First-principles data

Within r²SCAN, Zn4Cu4La3 in Immm is found to have a lightness (L*) of 82, a colour parameter a* of 0.00, a CIELAB b* (+ yellow, − blue) of 4 and a colour coordinate C* (CIELAB) of 4.